Calculated properties

r2SCAN+rVV10 gives a free-standing ZrO₂ slab (parent phase: monoclinic P21/c, orientation: (001), cation layers: 6) (p(2×1), clean surfaces, 2 Y on Zr sites plus 1 O vacancy per 54 Å², dopants one cation layer below the surface) (remark: not checked against measurements; includes a lasting rearrangement of the host; the k-mesh can miss a band edge) an IE (dopant-side face) of 7.54 eV, a VBM depth below the far-side vacuum level of 8.11 eV, an electron affinity (E_vac − E_C), near-dopant face of 3.33 eV, a depth of the conduction band minimum below the vacuum level of the far face of 3.90 eV and a calculated bandgap energy (counting any surface states) of 4.21 eV.
r2SCAN+rVV10 gives a free-standing (101) slab of tetragonal (P42/nmc) ZrO₂ with 6 cation layers (indexed on a 3.6 × 3.6 × 5.2 Å cell, with 2 H2O taken up on each face, doped with 1 Ge for Zr per 45 Å² cell, dopants in the second cation layer) (remark: not checked against measurements; sensitive to the arrangement of H; the k-mesh can miss a band edge) an IE (dopant-side face) of 7.07 eV, a VBM depth below the far-side vacuum level of 6.82 eV, an electron affinity (E_vac − E_C), near-dopant face of 2.49 eV, a depth of the conduction band minimum below the vacuum level of the far face of 2.25 eV and a calculated bandgap energy (counting any surface states) of 4.57 eV.
one-shot HSE06 on r2SCAN+rVV10 orbitals and geometries gives a free-standing (112) film of 8 cation layers cut from tetragonal (P42/nmc) Hf0.5Zr0.5O2 (indexed on a 3.6 × 3.6 × 5.2 Å cell, Hf and Zr in alternate planes, with 1 × (O replaced by NH) on each face per 37 Å² cell) (remark: not checked against measurements; it may have no barrier to the lower form; sensitive to the arrangement of H; only metastable; the k-mesh can miss a band edge) an IP (average of both sides) of 6.65 eV, an electron affinity averaged over both surfaces of 1.34 eV and a calculated bandgap energy (counting any surface states) of 5.31 eV.
one-shot HSE06 on r2SCAN+rVV10 orbitals and geometries gives a free-standing HfO₂ slab (parent phase: monoclinic P21/c, orientation: (111), cation layers: 6) (2 Hf replaced by Al in the middle of the film, with 1 O vacancy, per 49 Å² cell, no adsorbates) (remark: not checked against measurements; the k-mesh can miss a band edge) an IP (surface with the higher vacuum level) of 7.93 eV, a surface ionization potential on the side where the vacuum level lies lower of 7.45 eV, a χ (face with higher E_vac) of 2.48 eV, an electron affinity E_ea of the termination with the lower vacuum energy of 2.00 eV and a calculated bandgap energy (counting any surface states) of 5.45 eV.
r2SCAN+rVV10 gives a free-standing (010) slab of polar orthorhombic (Pca21) HfO₂ with 6 cation layers (polar axis c, 2×1 cell, bare, doped with 1 Ti for Hf per 53 Å² cell, dopants in the outermost cation layer at the face with the higher vacuum level before doping) (remark: not checked against measurements; the k-mesh can miss a band edge) a vacuum level minus VBM at the face whose vacuum level was higher before doping of 7.95 eV, an I_P at the lower-vacuum-level face (pre-doping) of 8.12 eV, an EA of the face with the higher vacuum level before doping of 3.99 eV, an EA of the face with the lower vacuum level before doping of 4.15 eV and a calculated bandgap energy (counting any surface states) of 3.96 eV.
r2SCAN+rVV10 gives a free-standing (101) film of 6 cation layers cut from anatase (I41/amd) TiO2 (2×1 cell, bare, doped with 1 Mg for Ti and 1 O vacancy per 39 Å² cell, dopants in the second cation layer) (remark: not checked against measurements; the k-mesh can miss a band edge) an IE (dopant-side face) of 7.26 eV, a VBM depth below the far-side vacuum level of 7.64 eV, an electron affinity (E_vac − E_C), near-dopant face of 4.63 eV, a depth of the conduction band minimum below the vacuum level of the far face of 5.00 eV and a calculated bandgap energy (counting any surface states) of 2.63 eV.
r2SCAN+rVV10 predicts that free-standing TiO₂ in the rutile structure (P42/mnm, (110) slab, thickness = 6 cation layers) ((2×1) supercell, clean surfaces, 2 N_O + 1 V_O per 38 Å², dopants in the outermost cation layer) (remark: not checked against measurements; the k-mesh can miss a band edge) has an IE (dopant-side face) of 6.56 eV, a VBM depth below the far-side vacuum level of 7.37 eV, an electron affinity (E_vac − E_C), near-dopant face of 4.49 eV, a depth of the conduction band minimum below the vacuum level of the far face of 5.30 eV and a calculated bandgap energy (counting any surface states) of 2.07 eV.
r2SCAN+rVV10 gives a free-standing (101) slab of tetragonal (P42/nmc) Hf₀.₅Zr₀.₅O₂ with 6 cation layers (indexed on a 3.6 × 3.6 × 5.2 Å cell, Hf and Zr in alternate planes, with 2 H2O taken up on each face, doped with 2 La for Hf and 1 O vacancy per 45 Å² cell, dopants in the outermost cation layer at the face with the higher vacuum level before doping) (remark: not checked against measurements; includes a lasting rearrangement of the host; sensitive to the arrangement of H; the k-mesh can miss a band edge) a vacuum level minus VBM at the face whose vacuum level was higher before doping of 5.95 eV, an I_P at the lower-vacuum-level face (pre-doping) of 6.57 eV, an EA of the face with the higher vacuum level before doping of 1.45 eV, an EA of the face with the lower vacuum level before doping of 2.07 eV and a calculated bandgap energy (counting any surface states) of 4.50 eV.
one-shot HSE06 on r2SCAN+rVV10 orbitals and geometries predicts that a free-standing (100) film of 6 cation layers cut from polar orthorhombic (Pca21) HfO2 (polar axis c, 1×2 cell, bare, doped with 1 Y for Hf and 1 interstitial H per 51 Å² cell, dopants in the outermost cation layer) (remark: not checked against measurements; the doped film is only metastable; the k-mesh can miss a band edge) has an IE (dopant-side face) of 7.11 eV, a VBM depth below the far-side vacuum level of 8.45 eV, an electron affinity (E_vac − E_C), near-dopant face of 1.56 eV, a depth of the conduction band minimum below the vacuum level of the far face of 2.90 eV and a calculated bandgap energy (counting any surface states) of 5.55 eV.
one-shot HSE06 on r2SCAN+rVV10 orbitals and geometries predicts that free-standing SnO₂ in the rutile structure (P42/mnm, (110) slab, thickness = 4 cation layers) (2×1 slab, +2 O (as peroxide) per surface per 43 Å² cell) (remark: this method missed its lab check; the k-mesh can miss a band edge) has a mean bulk-based ionization potential (IP) of the top and bottom surfaces of 9.41 eV.
r2SCAN+rVV10 gives a suspended 6-cation-layer-thick TiO₂ membrane cut parallel to the (101) plane of anatase (I41/amd) ((2×1) surface supercell, unpassivated, 2 La_Ti + 1 V_O per 39 Å², dopants in the central layers) (remark: not checked against measurements; the k-mesh can miss a band edge) an IP (surface with the higher vacuum level) of 7.71 eV, a surface ionization potential on the side where the vacuum level lies lower of 7.15 eV, a χ (face with higher E_vac) of 5.21 eV, an electron affinity E_ea of the termination with the lower vacuum energy of 4.66 eV and a calculated bandgap energy (counting any surface states) of 2.49 eV.
one-shot HSE06 on r2SCAN+rVV10 orbitals and geometries gives a free-standing (001) film of 4 cation layers cut from tetragonal (P42/nmc) ZrO2 (indexed on a 3.6 × 3.6 × 5.2 Å cell, with 2 H2O taken up on each face per 26 Å² cell) (remark: this method missed its lab check; it may have no barrier to the lower form; sensitive to the arrangement of H; only metastable; the k-mesh can miss a band edge) a mean bulk-based ionization potential (IP) of the top and bottom surfaces of 6.09 eV.
one-shot HSE06 on r2SCAN+rVV10 orbitals and geometries gives a free-standing (110) film of 10 cation layers cut from rock salt (Fm-3m) ZnO (2×2 cell, with 3 HF taken up on each face per 51 Å² cell) (remark: this method missed its lab check; sensitive to the arrangement of H; the k-mesh can miss a band edge) a mean bulk-based ionization potential (IP) of the top and bottom surfaces of 7.01 eV.
r2SCAN+rVV10 gives a free-standing ZrO₂ slab (parent phase: monoclinic P21/c, orientation: (1̄11), cation layers: 6) (with 2 H2O taken up on each face, doped with 1 Si for Zr per 44 Å² cell, dopants in the second cation layer) (remark: not checked against measurements; sensitive to the arrangement of H; the k-mesh can miss a band edge) an IE (dopant-side face) of 6.06 eV, a VBM depth below the far-side vacuum level of 6.64 eV, an electron affinity (E_vac − E_C), near-dopant face of 1.92 eV, a depth of the conduction band minimum below the vacuum level of the far face of 2.50 eV and a calculated bandgap energy (counting any surface states) of 4.14 eV.
one-shot HSE06 on r2SCAN+rVV10 orbitals and geometries gives an unsupported (0001)-oriented slab of 6 cation layers from the P-3m1 hexagonal polymorph of La₂O₃ (indexed on a 3.9 × 3.9 × 6.1 Å cell, 2×2 cell, bare, 2 Sr for La and 1 O vacancy per 53 Å² cell, dopants in the second cation layer) (remark: not checked against measurements; the k-mesh can miss a band edge) an IE (dopant-side face) of 6.36 eV, a VBM depth below the far-side vacuum level of 6.18 eV, an electron affinity (E_vac − E_C), near-dopant face of 1.56 eV, a depth of the conduction band minimum below the vacuum level of the far face of 1.38 eV and a calculated bandgap energy (counting any surface states) of 4.80 eV.
r2SCAN+rVV10 predicts that an unsupported (112̄0)-oriented slab of 8 cation layers from the P-3m1 hexagonal polymorph of La₂O₃ (orientation given for a 3.9 × 3.9 × 6.1 Å bulk cell, each surface carrying 2 adsorbed H₂O per 41 Å²) (remark: not checked against measurements; sensitive to the arrangement of H; the k-mesh can miss a band edge) has an IP (average of both sides) of 4.88 eV, an electron affinity averaged over both surfaces of 0.89 eV and a calculated bandgap energy (counting any surface states) of 3.99 eV.
one-shot HSE06 on r2SCAN+rVV10 orbitals and geometries predicts that a free-standing (10-10) film of 6 cation layers cut from wurtzite (P63mc) GaN (2×1 cell, bare, doped with 1 Sc for Ga per 33 Å² cell, dopants in the outermost cation layer) (remark: not checked against measurements; the k-mesh can miss a band edge) has an IE (dopant-side face) of 4.79 eV, a VBM depth below the far-side vacuum level of 6.51 eV, an electron affinity (E_vac − E_C), near-dopant face of 2.02 eV, a depth of the conduction band minimum below the vacuum level of the far face of 3.74 eV and a calculated bandgap energy (counting any surface states) of 2.77 eV.
one-shot HSE06 on r2SCAN+rVV10 orbitals and geometries gives a free-standing Hf₀.₅Zr₀.₅O₂ slab (parent phase: monoclinic P21/c, orientation: (1̄11), cation layers: 6) (alternating Hf and Zr planes, bare slab, 1 Zn replacing Hf plus 1 O vacancy per 44 Å² in-plane cell, dopants one cation layer below the surface) (remark: not checked against measurements; the k-mesh can miss a band edge) an IE (dopant-side face) of 7.50 eV, a VBM depth below the far-side vacuum level of 7.57 eV, an electron affinity (E_vac − E_C), near-dopant face of 2.25 eV, a depth of the conduction band minimum below the vacuum level of the far face of 2.32 eV and a calculated bandgap energy (counting any surface states) of 5.25 eV.
one-shot HSE06 on r2SCAN+rVV10 orbitals and geometries gives a free-standing (101) slab of polar orthorhombic (Pca21) HfO₂ with 8 cation layers (polar direction c, surface excess of 3 O per 36 Å² on each side, as peroxo species) (remark: not checked against measurements; the k-mesh can miss a band edge) an ionisation potential at the positive polar surface of 6.09 eV, an EA of the negatively polarized surface of 4.98 eV and a calculated bandgap energy (counting any surface states) of 3.29 eV.
one-shot HSE06 on r2SCAN+rVV10 orbitals and geometries gives a free-standing (001) film of 6 cation layers cut from polar orthorhombic (Pca21) ZrO2 (polar axis c, 1×2 cell, with 2 × (OH⁻ added on the positive face and H⁺ added on the negative face), doped with 1 Nb for Zr and 1 N for O per 53 Å² cell, dopants in the outermost cation layer at the polarization's positive face) (remark: not checked against measurements; includes a lasting rearrangement of the host; sensitive to the arrangement of H; the k-mesh can miss a band edge) an ionisation potential at the positive polar surface of 7.38 eV, an ionisation energy at the polarisation's negative face of 6.63 eV, a χ (P⁺ surface) of 2.59 eV, an EA of the negatively polarized surface of 1.85 eV and a calculated bandgap energy (counting any surface states) of 4.79 eV.
one-shot HSE06 on r2SCAN+rVV10 orbitals and geometries gives a free-standing ZrO₂ slab (parent phase: monoclinic P21/c, orientation: (001), cation layers: 6) (p(2×1), clean surfaces, 1 Mg on Zr sites plus 1 O vacancy per 54 Å², dopants one cation layer below the surface) (remark: not checked against measurements; the k-mesh can miss a band edge) an IE (dopant-side face) of 8.75 eV, a VBM depth below the far-side vacuum level of 8.87 eV, an electron affinity (E_vac − E_C), near-dopant face of 3.20 eV, a depth of the conduction band minimum below the vacuum level of the far face of 3.32 eV and a calculated bandgap energy (counting any surface states) of 5.55 eV.
r2SCAN+rVV10 gives a free-standing Hf₀.₅Zr₀.₅O₂ slab (parent phase: monoclinic P21/c, orientation: (001), cation layers: 6) (planes alternating Hf and Zr, 2×1 in-plane supercell, unpassivated, 2 Nd substituting Hf plus 1 O vacancy per 53 Å² surface cell, dopants in the second cation layer from the lower-vacuum-level face of the undoped film) (remark: not checked against measurements; the doped film is only metastable; includes a move of the O vacancy to the surface; the k-mesh can miss a band edge; 4f levels left out) a vacuum level minus VBM at the face whose vacuum level was higher before doping of 7.98 eV, an I_P at the lower-vacuum-level face (pre-doping) of 6.15 eV, an EA of the face with the higher vacuum level before doping of 4.25 eV, an EA of the face with the lower vacuum level before doping of 2.42 eV and a calculated bandgap energy (counting any surface states) of 3.72 eV.
r2SCAN+rVV10 predicts that a free-standing ZrO₂ slab (parent phase: monoclinic P21/c, orientation: (001), cation layers: 6) ((2×1) slab cell, clean, 2 Nd-for-Zr substitution and 1 V_O per 54 Å² surface unit cell, dopants in the surface cation plane) (remark: not checked against measurements; includes a lasting rearrangement of the host; the k-mesh can miss a band edge; 4f levels left out) has an IE (dopant-side face) of 6.19 eV, a VBM depth below the far-side vacuum level of 8.09 eV, an electron affinity (E_vac − E_C), near-dopant face of 1.92 eV, a depth of the conduction band minimum below the vacuum level of the far face of 3.83 eV and a calculated bandgap energy (counting any surface states) of 4.26 eV.
one-shot HSE06 on r2SCAN+rVV10 orbitals and geometries predicts that a free-standing (001) film of 6 cation layers cut from polar orthorhombic (Pca21) Hf0.5Zr0.5O2 (polar axis c, Hf and Zr in alternate planes, 1×2 cell, with 2 × (OH⁻ added on the positive face and H⁺ added on the negative face), doped with 2 In for Hf and 1 O vacancy per 53 Å² cell, dopants in the middle layers) (remark: not checked against measurements; sensitive to the arrangement of H; the k-mesh can miss a band edge) has an ionisation potential at the positive polar surface of 7.55 eV, an ionisation energy at the polarisation's negative face of 7.85 eV, a χ (P⁺ surface) of 2.24 eV, an EA of the negatively polarized surface of 2.54 eV and a calculated bandgap energy (counting any surface states) of 5.31 eV.